{"compound": "C4Hf2NbV", "space_group": "P-1, no. 2", "system": "B_C center (next to 3 Hf, 1 Nb and 2 V), 1 in every 16 substituted", "method": "MACE-MPA-0 (machine-learned potential)", "substitution energy [eV]": 0.49}
{"compound": "AlHf3N", "space_group": "Cmcm, no. 63", "system": "Mg_Hf center (15-fold site), 1 in every 18 substituted", "method": "r²SCAN", "density of states within about 0.4 eV of the Fermi level [states/eV per atom]": 0.468}
{"compound": "AlGa2Pd4Sc(10-10)", "space_group": "R-3m, no. 166", "system": "6.3-Å-thick slab", "method": "SOGGA", "work function [eV]": 3.98}
{"compound": "Co12Hf2P7", "space_group": "P-6, no. 174", "system": "neutral Va_P center (site 1 of 3), 42-atom supercell, elemental reference states", "method": "GGA-PBEsol", "defect formation energy [eV]": 3.29}
{"compound": "AlY4Zn3", "space_group": "R-3m, no. 166", "method": "HSE06", "energy of formation [eV/atom]": -0.43}
{"compound": "WCu5PtNi", "space_group": "I4mm", "method": "GGA-PBEsol", "volume [Å³/atom]": 12.4}
{"compound": "In2Li2STe3", "space_group": "C2, no. 5", "system": "Bi_Te center (site 1 of 2), 1 in every 12 substituted", "method": "r2SCAN+D3(BJ)-ATM", "remark": "doubtful: it includes the strain energy of another functional's geometry", "substitution energy [eV]": 1.72}
{"compound": "Y2Sc3In3N8", "space_group": "P-4m2", "system": "neutral Y-on-In antisite (site 1 of 3), 32-atom cell, from the pure elements", "method": "HSE06", "defect formation energy [eV]": -4.31}
{"compound": "GaS8Ti4", "space_group": "F-43m, no. 216", "method": "SCAN", "density of states within about 0.4 eV of the Fermi level [states/eV per atom]": 0.637}
{"compound": "S4Se2Sn3", "system": "neutral Va_Sn center in a sheet, 36-atom host supercell", "method": "LDA", "remark": "doubtful", "ionization energy [eV]": 5.97}
{"compound": "Cd3S2Se4Te2Zn5", "space_group": "Cm, no. 8", "method": "Stillinger-Weber (force field)", "transverse speed of sound in a polycrystal [km/s]": 2.464, "elastic Debye temperature [K]": 279.1}
{"compound": "Os3RuSe4Te4", "space_group": "C2/m, no. 12", "method": "HSE06", "calculated band gap [eV]": 0.47}
{"compound": "lithium antimonate (LiSbO3)", "space_group": "R-3c, no. 167", "system": "(11-20) surface plane, 7.8-Å-thick slab", "method": "GGA-PBEsol", "surface energy [J/m2]": 1.52}
{"compound": "CHf2Mg", "space_group": "R-3m, no. 166", "system": "N_C center, 1 in every 13 substituted", "method": "PET-MAD-S 1.6 (machine-learned potential)", "substitution energy [eV]": -1.62}
{"compound": "Ir2RhW", "space_group": "Amm2, no. 38", "system": "neutral Va_W center (site 1 of 2), 32-atom supercell, elemental reference states", "method": "rMS-RPBEl", "remark": "doubtful: it includes the strain energy of another functional's geometry", "defect formation energy [eV]": 3.14}
{"compound": "AlFe5Mn2", "space_group": "I4/mmm, no. 139", "method": "MACE-MPA-0 (machine-learned potential)", "bulk modulus [GPa]": 141}
{"compound": "FeLaSi2(001)", "space_group": "Cmcm, no. 63", "system": "4.0-Å-thick slab", "method": "HSE12s", "remark": "doubtful: it includes the strain energy of another functional's geometry", "surface energy [J/m2]": 0.59}
{"compound": "InTi2(010)", "space_group": "Cmcm, no. 63", "system": "14.4-Å-thick slab", "method": "MS-PBEl", "remark": "doubtful: it includes the strain energy of another functional's geometry", "surface energy [J/m2]": 1.49}
{"compound": "CdMgO5Zn3", "space_group": "P1, no. 1", "method": "r²SCAN", "hole mass (harmonic mean over directions) [m_e]": 0.734, "median energy of the optical transitions [eV]": 7.758, "energy of mixing from CdZn4O5 and CdMg4O5 in the I-4 structure [meV/atom]": -3.288}
{"compound": "ordered In0.5Ga0.5S(010)", "space_group": "P21/m, no. 11", "system": "5.5-Å-thick slab", "method": "vdW-DF3-opt1", "electron affinity [eV]": 3.68}
{"compound": "Cd2Mg2SeTe3", "space_group": "Amm2, no. 38", "method": "r²SCAN", "energy of formation [eV/atom]": -0.87}
{"compound": "SrSbAsO6", "space_group": "P312", "system": "neutral H interstitial, 27-atom cell", "method": "r²SCAN", "net spin moment of the cell [μB]": 1, "largest spin moment on one atom [μB]": 0.189}
{"compound": "Ti3VMoC5", "space_group": "Cm", "method": "PET-OMAD-S (machine-learned potential)", "bulk modulus [GPa]": 269}
{"compound": "SnSr2Te3", "space_group": "C2/c, no. 15", "method": "GGA-PBEsol", "energy of formation [eV/atom]": -1.22}
{"compound": "O6Sr2TiZr", "space_group": "C2/m, no. 12", "system": "Rb_Sr center, 1 in every 6 substituted", "method": "HSE06", "calculated widest gap near the Fermi level [eV]": 4.089, "calculated gap between filled and empty levels [eV]": 0.000}
{"compound": "Zr3TiO8", "space_group": "P-43m", "system": "Nb substituting for Ti, 1 in 4", "method": "HSE06", "calculated widest gap near the Fermi level [eV]": 3.796, "calculated gap between filled and empty levels [eV]": 1.042, "net spin moment of the cell [μB]": 1, "largest spin moment on one atom [μB]": 0.775}
{"compound": "LaPt", "space_group": "Fm-3m, no. 225", "method": "vdW-DF-cx", "density of states within about 0.2 eV of the Fermi level [states/eV per atom]": 0.528, "mean Fermi velocity [10⁵ m/s]": 6.934}
{"compound": "B2F8Mg", "space_group": "C2/m, no. 12", "system": "atomically thin sheet, thickness 1 layer", "method": "HSE06+D3", "electron affinity [eV]": 1.88}
{"compound": "AuCa2Pt(010)", "space_group": "Amm2, no. 38", "system": "5.8-Å-thick slab", "method": "LDA", "work function [eV]": 3.35}
{"compound": "Mo3W4(001)", "space_group": "C2/m, no. 12", "system": "5.2-Å-thick slab", "method": "r²SCAN", "surface energy [J/m2]": 4.04}
{"compound": "Pt2Ta(001)", "space_group": "Pnma, no. 62", "system": "4.3-Å-thick slab", "method": "HSE06", "remark": "doubtful: it includes the strain energy of another functional's geometry", "surface energy [J/m2]": 2.12}
{"compound": "Ga2GeMnSr", "space_group": "P2/m, no. 10", "system": "Si_Ga center, 1 in every 12 substituted", "method": "r²SCAN", "remark": "doubtful", "density of states within about 0.4 eV of the Fermi level [states/eV per atom]": 0.387, "spin polarisation near the Fermi level [%]": 7.84, "net spin moment of the cell [μB]": 3.646, "largest spin moment on one atom [μB]": 2.537}